First-principles data

Sc4IrBi in P21/m, no. 11 by DFT (r2SCAN) => field gradient Vzz (Ir) -10.4 ×10²¹ V/m², field gradient's asymmetry (Ir) 0.01, quadrupole coupling size (Ir) 204 MHz, highest NQR line (Ir) 102 MHz
Sr2Mg2Sb3 in C2/m by r²SCAN+rVV10 and r²SCAN => electron Frohlich coupling 0.711, electron polaron binding 15 meV, electron polaron mass 0.51 m_e, hole polaron mass 0.51 m_e
ordered CdTe0.2S0.8 in I-4m2, no. 119 by HSE06 + spin-orbit coupling => undoped Seebeck coefficient (600 K) -635 μV/K
Bi(01-12)/1L-WSi2N4 contact by r²SCAN+rVV10 => spacing 3.518 Å
VNi2Pt in I-4m2, no. 119 by DFT (r2SCAN) (remark: The state that began with all its spins parallel has lost its moments, and lies 7.0 meV per spin above this order in r2SCAN, which is far less than parallel spins do in the model. So its spins don't follow the model, and none of these values can be relied on) => mean spins by Hirshfeld partitioning (V) 0.66 μB
Ag2AuTe2 in C2/m, no. 12 by r²SCAN+rVV10 => field gradient Vzz (Au) 20.0 ×10²¹ V/m², field gradient's asymmetry (Au) 0.07, quadrupole coupling size (Au) 264 MHz, highest NQR line (Au) 132 MHz
amorphous Si11Sb8Se81 by hybrid DFT (HSE06) (remark: a learned potential made the glass; the network and its density may be an artifact of the potential) => calculated gap without tail states 2.301 eV
Ti2OsPdSb2 in I-42d by DFT (r2SCAN) => field gradient Vzz (Os) 1.33 ×10²¹ V/m², field gradient's asymmetry (Os) 0.00
93SiO2·7La2O3 glass by r²SCAN+U with HSE06's shift (remark: a learned potential made the glass) => calculated Tauc gap 6.680 eV, refractive index at 633 nm 1.550
RaIrCl6 in C2/c by r²SCAN+rVV10 => sizes of spin moments (with spin-orbit coupling, Ir) 0.10 μB
ZnIn2Se3S in P1 by r²SCAN+rVV10 => rms displacement along one axis at 0 K (Zn) 0.050 Å, rms displacement along one axis at 0 K (In) 0.042 Å, rms displacement along one axis at 0 K (Se) 0.045 Å, rms displacement along one axis at 0 K (S) 0.054 Å
Td-WTe2/1L-BiOBr contact by r²SCAN+rVV10 with HSE06 band edges (remark: this method failed a lab check: a barrier's change between two contacts, against spectra) => electron barrier -0.272 eV